## Ba₃Au₄Zn₂ (space group C2/m, #12)
r2SCAN results
mean atoms-in-molecules (AIM) charge on Ba: 1.31 e
mean atoms-in-molecules (AIM) charge on Au: -0.98 e
mean atoms-in-molecules (AIM) charge on Zn: -0.01 e

## BaB₂O₄ (space group Imma, #74)
r2SCAN results
mean atoms-in-molecules (AIM) charge on Ba: 1.65 e
mean atoms-in-molecules (AIM) charge on B: 2.43 e
mean atoms-in-molecules (AIM) charge on O: -1.63 e